Simulation summary

orthorhombic RhNiNb (space group Amm2, No. 38); r²SCAN; bulk resistivity times mean free path along the axis where the product is largest 36.6 ×10⁻¹⁶ Ω m²
tetragonal ZnRhZr2 (space group P4/mmm, No. 123); r²SCAN; optical absorption per unit volume of a small spherical particle in water between 400 and 700 nm 18 μm²/μm³; optical absorption per unit volume of a small spherical particle in water between 700 and 1350 nm 5.2 μm²/μm³
tetragonal PaMnSr2O6 (space group I4/mmm, No. 139); r²SCAN+U; conduction-band density-of-states effective mass 5.7 mₑ; conduction band effective density of states N_c at 300 K 3.4e+20 cm^-3; separation between the lowest conduction band and the next one of the same spin 0.73 eV; m_h 1.4 mₑ; hole DOS effective mass 3.2 mₑ; valence-band effective DOS at 300 K 1.4e+20 cm^-3
tetragonal AcCa2NaO4 (space group I4/mmm, No. 139); r²SCAN; average electron effective mass 0.66 mₑ